With HSE06 on r²SCAN+rVV10 geometries, we obtain for monoclinic (P21/c) Hf0.5Zr0.5O2 with Ge on 6.25% of the cation sites (clamped to the polar phase's (001) plane at +3% biaxial strain, in its own lowest orientation, one quasi-random Hf15Zr15Ge2O64 cell) (remark: not checked against measurements) a calculated electronic band gap (counting any defect levels) of 5.26 eV. With HSE06 on r²SCAN+rVV10 geometries, we obtain for antipolar orthorhombic (Pbca) HfO2 with Ca on 3.12% of the cation sites and compensating vacancies on 1.56% of the O sites (clamped to the polar phase's (111) plane at 0% biaxial strain, in its own lowest orientation, one quasi-random Hf31CaO63 cell) (remark: not checked against measurements) a calculated electronic band gap (counting any defect levels) of 5.45 eV. Calculations on ZrO₂ (polar orthorhombic, No. 29) doped with La on 12.5% of cation sites and F on 6.25% of anion sites (stress-free, Zr₂₈La₄O₆₀F₄ SQS supercell, one configuration) with HSE06 (remark: not checked against measurements) yield a calculated electronic band gap (counting any defect levels) of 5.50 eV. Calculations on Hf₀.₅Zr₀.₅O₂:La,Y (antipolar Pbca, La = 6.25% of cations, Y = 6.25% of cations, compensating V_O = 3.12% of O sites) (stress-free, Hf₁₄Zr₁₄La₂Y₂O₆₂ SQS supercell, one configuration) with HSE06 on r²SCAN+rVV10 geometries (remark: not checked against measurements) yield a calculated electronic band gap (counting any defect levels) of 5.28 eV. With r²SCAN+rVV10, we obtain for Ca-doped wurtzite GaN with 6.25% cation substitution and compensating N vacancies on 2.08% of N sites (stress-free, Ga₄₅Ca₃N₄₇ SQS supercell, one configuration) (remark: the same calculation in HSE06 missed its lab check) a calculated electronic band gap (counting any defect levels) of 1.26 eV. With HSE06 on r²SCAN+rVV10 geometries, we obtain for Mg/Ta co-substituted wurtzite AlN with cation-site fractions of 16.7% Mg and 8.33% Ta ((0001) film, 0% epitaxial strain, one Al₃₆Mg₈Ta₄N₄₈ SQS supercell) (remark: this method missed its lab check) a calculated electronic band gap (counting any defect levels) of 3.17 eV. Calculations on the flat-layered hexagonal phase of AlN, with out-of-plane buckling not allowed (lattice-matched in plane to wurtzite (0001), biaxially strained by +2%) with GGA-PBEsol (remark: the same calculation in HSE06 missed its lab check) yield a calculated electronic band gap of 3.49 eV. Calculations on P21/c HfO₂ with 6.25% of the cations replaced by In and 6.25% by Nb (stress-free, Hf₂₈In₂Nb₂O₆₄ SQS supercell, one configuration) with HSE06 on r²SCAN+rVV10 geometries (remark: not checked against measurements) yield a calculated electronic band gap (counting any defect levels) of 4.58 eV. Calculations on vacancy-compensated Y-doped Pca2₁ ZrO₂, Y on 6.25% of cation sites and vacancies on 1.56% of O sites (epitaxially strained to the (111) plane of the polar phase at +2% biaxial strain, in its own lowest-energy orientation, single Zr₃₀Y₂O₆₃ SQS) with HSE06 on r²SCAN+rVV10 geometries (remark: not checked against measurements) yield a calculated electronic band gap (counting any defect levels) of 4.91 eV. Calculations on a 3-layer stack of WSi2N4 in AbBcBbA BaAcAaB AbBcBbA stacking (stacking listed bottom to top, anions in uppercase) with HSE06 on r²SCAN+rVV10 geometries (remark: not checked against measurements) yield a calculated electronic band gap of 2.67 eV. With HSE06 on r²SCAN+rVV10 geometries, we obtain for NaCl-type AlN with 8.33% Mg and 4.17% Ta substitution on the cation sublattice (stress-free, Al₄₂Mg₄Ta₂N₄₈ SQS supercell, one configuration) (remark: this method missed its lab check) a calculated electronic band gap (counting any defect levels) of 2.93 eV. Calculations on layered hexagonal (held flat) GaN with Ca on 8.33% of the cation sites and Si on 8.33% of the cation sites (stress-free, one quasi-random Ga40Ca4Si4N48 cell) with HSE06 on r²SCAN+rVV10 geometries (remark: this method missed its lab check) yield a calculated electronic band gap (counting any defect levels) of 2.66 eV. Calculations on the Ruddlesden-Popper phase Ca₂ZrO₄ ((001) film under -2% biaxial strain, Pbca) with GGA-PBEsol (remark: not checked against measurements) yield a calculated electronic band gap of 4.11 eV. Calculations on Hf₀.₅Zr₀.₅O₂ (polar orthorhombic, No. 29) doped with Ta on 6.25% of cation sites and N on 3.12% of anion sites (stress-free, Hf₁₅Zr₁₅Ta₂O₆₂N₂ SQS supercell, one configuration) with HSE06 on r²SCAN+rVV10 geometries (remark: not checked against measurements) yield a calculated electronic band gap (counting any defect levels) of 4.95 eV. With r²SCAN+rVV10, we obtain for rutile-phase TiO₂ containing 1 Al in place of Ti and 1 F in place of O per 8 formula units (most stable configuration found, (001)-oriented film, 0% in-plane biaxial strain, Cm symmetry) (remark: not checked against measurements) a calculated electronic band gap of 2.43 eV. Calculations on t-ZrO₂:La (P42/nmc) with 12.5% La on the cation sublattice and 3.12% charge-compensating V_O on the O sublattice (epitaxially strained to the (001) plane of the polar phase at -2% biaxial strain, in its own lowest-energy orientation, single Zr₂₈La₄O₆₂ SQS) with GGA-PBEsol (remark: not checked against measurements; the tetragonal cell is distorted, and is tetragonal only on average) yield a calculated electronic band gap (counting any defect levels) of 3.82 eV. Calculations on polar orthorhombic (Pca21) Hf0.5Zr0.5O2 with Ca on 3.12% of the cation sites and compensating vacancies on 1.56% of the O sites ((001) film at +1% biaxial strain, one quasi-random Zr16Hf15CaO63 cell, uniform polarization reversal through the tetragonal structure) with HSE06 on r²SCAN+rVV10 geometries (remark: the tetragonal structure is no minimum here, so the path may pass by others) yield a calculated electronic band gap (at the transition state) of 5.44 eV. Calculations on monoclinic (P21/c) Hf0.5Zr0.5O2 with Sr on 3.12% of the cation sites and compensating vacancies on 1.56% of the O sites (clamped to the polar phase's (001) plane at +2% biaxial strain, in its own lowest orientation, one quasi-random Zr16Hf15SrO63 cell) with r²SCAN (remark: not checked against measurements) yield a calculated electronic band gap (counting any defect levels) of 4.29 eV. With HSE06 on r²SCAN+rVV10 geometries, we obtain for an anatase TiO₂ supercell of 8 formula units with 2 In substituting for Ti and 2 F for O (lowest-energy arrangement identified, zero stress, space group P4̄21m) (remark: not checked against measurements) a calculated electronic band gap of 3.68 eV. Calculations on r-TiO₂ (rutile phase) (Imma phase under -2% (110) epitaxial strain) with HSE06 on r²SCAN+rVV10 geometries (remark: not checked against measurements) yield a calculated electronic band gap of 3.50 eV. Calculations on planar-constrained hexagonal h-GaN with 8.33% of the cations replaced by La (film constrained in plane to the (0001) net of the wurtzite phase, equibiaxial strain +3%, alloy modeled by one Ga₄₄La₄N₄₈ SQS) with HSE06 on r²SCAN+rVV10 geometries (remark: this method missed its lab check) yield a calculated electronic band gap (counting any defect levels) of 2.55 eV. With r²SCAN, we obtain for wurtzite-type Al₀.₆₇Sc₀.₃₃N doped with calcium on 8.33% of the cation sites and oxygen on 8.33% of the anion sites (stress-free, Al₂₈Sc₁₆Ca₄N₄₄O₄ SQS supercell, one configuration) (remark: the same calculation in HSE06 missed its lab check) a calculated electronic band gap (counting any defect levels) of 3.43 eV. With HSE06 on r²SCAN+rVV10 geometries, we obtain for vacancy-compensated Ni-doped Pca2₁ ZrO₂, Ni on 3.12% of cation sites and vacancies on 1.56% of O sites (stress-free, Zr₃₁NiO₆₃ SQS supercell, one configuration) (remark: not checked against measurements) a calculated electronic band gap (counting any defect levels) of 4.50 eV. With HSE06 on r²SCAN+rVV10 geometries, we obtain for wurtzite GaN doped with 33.3% Y on the cation sites ((0001) film, -1% epitaxial strain, one Ga₃₂Y₁₆N₄₈ SQS supercell) (remark: this method missed its lab check) a calculated electronic band gap (counting any defect levels) of 3.12 eV. Calculations on the P21/c monoclinic phase of Hf₀.₅Zr₀.₅O₂ with Ce dopants occupying 9.38% of cation sites (stress-free, Zr₁₅Hf₁₄Ce₃O₆₄ SQS supercell, one configuration) with LDA (remark: not checked against measurements) yield a calculated electronic band gap (counting any defect levels) of 2.23 eV. Calculations on Al/Ta co-substituted Pca2₁ Hf₀.₅Zr₀.₅O₂ (Al on 3.12% of cation sites, Ta on 3.12% of cation sites) (stress-free, Hf₁₅Zr₁₅AlTaO₆₄ SQS supercell, one configuration) with GGA-PBEsol (remark: not checked against measurements) yield a calculated electronic band gap (counting any defect levels) of 3.64 eV. With LDA, we obtain for a rutile-type TiO₂–GeO₂ superlattice with (110) interfaces (1 and 3 cation planes in turn, stress-free, space group Pmm2) (remark: not checked against measurements) a calculated electronic band gap of 1.54 eV. With r²SCAN+rVV10, we obtain for a stack of MoS2, MoS2 and WS2 (bottom to top) in AbA BaB CbC stacking (site order bottom to top, uppercase = anion, coherently strained layers) (remark: not checked against measurements) a calculated electronic band gap of 1.18 eV. Calculations on vacancy-compensated In-doped Pca2₁ ZrO₂, In on 6.25% of cation sites and vacancies on 1.56% of O sites (zero stress, single Zr₃₀In₂O₆₃ SQS, homogeneous polarization switching via the tetragonal phase) with HSE06 on r²SCAN+rVV10 geometries yield a calculated electronic band gap (at the transition state) of 4.99 eV. Calculations on Sc/Nb co-substituted Pca2₁ ZrO₂ (Sc on 12.5% of cation sites, Nb on 12.5% of cation sites) (zero pressure, single Zr₂₄Sc₄Nb₄O₆₄ SQS realization, uniform (no nucleation or domain walls) switching via Pbcm with through-plane O displacement past the cations) with HSE06 on r²SCAN+rVV10 geometries yield a calculated electronic band gap (at the transition state) of 4.56 eV. Calculations on r-TiO₂ (rutile phase) (epitaxial (001) film with 25% of the strain needed to match IrO₂, P42/mnm symmetry) with HSE06 on r²SCAN+rVV10 geometries (remark: not checked against measurements) yield a calculated electronic band gap of 3.41 eV. With LDA, we obtain for layered hexagonal phase of GaN containing zinc at 8.33% and hafnium at 8.33% of the cation sites, constrained to stay flat (stress-free, Ga₄₀Zn₄Hf₄N₄₈ SQS supercell, one configuration) (remark: the same calculation in HSE06 missed its lab check) a calculated electronic band gap (counting any defect levels) of 1.49 eV.